{"compound": "Al3Cu2PdZr3", "space_group": "P-62m, No. 189", "system": "Ag_Cu defect, 1/12 substitution", "method": "r2SCAN meta-GGA", "substitution energy [eV]": 0.67}
{"compound": "Ag2GeMgS4", "space_group": "I-4, No. 82", "system": "Pb_Ge defect, 1/5 substitution", "method": "HSE06 hybrid DFT", "remark": "doubtful: it includes the strain energy of another functional's geometry", "substitution energy [eV]": 1.24}
{"compound": "AsGa2In4Sb5", "space_group": "P3m1, No. 156", "system": "Hg_In defect (site 2 of 4), 1/12 substitution", "method": "HSE06 hybrid DFT", "remark": "doubtful: it includes the strain energy of another functional's geometry", "substitution energy [eV]": 0.76}
{"compound": "Ag2Cu", "space_group": "P3m1, No. 156", "system": "Cd_Ag defect (site 3 of 6), 1/24 substitution", "method": "r2SCAN+SOC", "substitution energy [eV]": -0.19}
{"compound": "TiTa2Nb5", "space_group": "I4/mmm", "system": "Zr substituting for Ti, 1 in 4", "method": "DFT (PBEsol)", "substitution energy [eV]": 0.20}
{"compound": "GaGeMn", "space_group": "P4/nmm, No. 129", "system": "In_Ga defect, 1/8 substitution", "method": "r2SCAN meta-GGA", "substitution energy [eV]": 0.37}
{"compound": "AgAu2Pd5", "space_group": "Pbam, No. 55", "system": "Li_Ag defect, 1/4 substitution", "method": "r2SCAN meta-GGA", "substitution energy [eV]": -1.00}
{"compound": "In4AlPAs4", "space_group": "I-4m2", "system": "Sn substituting for In (next to 2 As and 2 P), 1 in 12", "method": "HSE06 hybrid DFT", "remark": "doubtful: it includes the strain energy of another functional's geometry", "substitution energy [eV]": 1.46}
{"compound": "Hg3MgS4", "space_group": "P-43m, No. 215", "system": "P_S defect, 1/32 substitution", "method": "r2SCAN+D3(BJ)+SOC", "remark": "doubtful: it includes the strain energy of another functional's geometry", "substitution energy [eV]": 2.12}
{"compound": "γ-O2Te", "space_group": "P212121, No. 19", "system": "Ti_Te defect, 1/8 substitution", "method": "HSE06 hybrid DFT", "substitution energy [eV]": -5.90}
{"compound": "C2HfN3Ti4", "space_group": "R3m, No. 160", "system": "Sn_Ti defect (site 3 of 4), 1/16 substitution", "method": "r2SCAN+SOC", "remark": "doubtful: it includes the strain energy of another functional's geometry", "substitution energy [eV]": 6.44}
{"compound": "Hf2SnS3Se3", "space_group": "P3m1", "system": "Pb substituting for Sn, 1 in 4", "method": "rVV10", "substitution energy [eV]": 1.14}
{"compound": "CNb2", "space_group": "P-3m1, No. 164", "system": "Mn_Nb defect, 1/18 substitution", "method": "BLYP", "remark": "doubtful: it includes the strain energy of another functional's geometry", "substitution energy [eV]": 1.07}
{"compound": "In3Ga3AlP7", "space_group": "R3m", "system": "Zn substituting for In (site 3 of 3), 1 in 9", "method": "r2SCAN meta-GGA", "substitution energy [eV]": 0.54}
{"compound": "wolframite-type O4ScTa", "system": "Au_Sc defect, 1/4 substitution", "method": "HSE06 hybrid DFT", "substitution energy [eV]": 11.69}
{"compound": "Ga6RuSr2", "space_group": "P-3, No. 147", "system": "Zn_Ga defect, 1/18 substitution", "method": "HSE06 hybrid DFT", "substitution energy [eV]": 0.42}